| Crystal | System | Theory | Surface energy σ [J/m2] |
|---|---|---|---|
| A-type La2O3(0001) slab | d_slab = 18.1 Å | DFT (r2SCAN) | 0.80 |